First-principles data

Task: estimate the DFT-r2SCAN result for Ga3Mn5 [Cmmm, #65].
Answer: bulk modulus 79 GPa

Task: estimate the the study of a defect in HSE06 (with r2SCAN's lattice and size correction) result for F on S's site in Y3BiS6 [P21/m].
Answer: defect's donor level by HSE06, below the conduction-band bottom 0.24 eV, defect's acceptor level by HSE06, above the valence-band top 2.37 eV and defect's deepest level by HSE06, from the nearer band edge 0.24 eV

Q: What does r2SCAN+U, scaled to measurement give for CaBaCl4 [P2/c, #13]?
A: The energy of Mn²⁺'s emission from r2SCAN+U is 2.11 eV.

Q: What does DFT-r2SCAN give for V16FeSi7O56 [P-1, #2]?
A: The formation energy is -2.5 eV per atom.

Task: estimate the DFT-r2SCAN result for the NiW(10-1) surface [P2_1/m, #11] (NM calculation).
Answer: work function 4.3 eV

Q: What does DFT-r2SCAN give for ZrGe [Cmcm]?
A: The density is 7.25 g/cm³, the energy above competing phases is 12 meV/atom, the cohesive energy is 5.65 eV/atom and the states at Fermi level is 0.29 per eV per atom.

Task: estimate the DFT-HSE06 result for ErCu3S3 [R-3].
Answer: formation energy -1.1 eV per atom

Q: What does DFT-r2SCAN give for NiGd2BaO5 [Immm, #71]?
A: The density is 7.75 g/cm³, the energy above competing phases is -1 meV/atom and the cohesive energy is 6.20 eV/atom.

Task: estimate the DFT-r2SCAN result for the (131) surface of Sc6SbS5 [C2/m].
Answer: surface energy 0.5 J/m²

Task: estimate the DFT-r2SCAN result for Mg2CdZn2S5 [I-4m2] (remark: no self-trapped carrier was found).
Answer: hole self-trapping energy 0.00 eV

Q: What does DFT-r2SCAN give for the AlFe8(2-1-13) surface [R-3, #148] (slab: large)?
A: The adsorption energy of H by r2SCAN is -0.84 eV, the adsorption energy of N by r2SCAN is -1.30 eV and the adsorption energy of H less that of N by r2SCAN is 0.461 eV.

Q: What does DFT-r2SCAN give for the (11-20) surface of Ta2Mn3Si [P63/mmc]?
A: The adsorption energy of H by r2SCAN is -0.88 eV, the adsorption energy of Cl by r2SCAN is -2.38 eV and the adsorption energy of H less that of Cl by r2SCAN is 1.49 eV.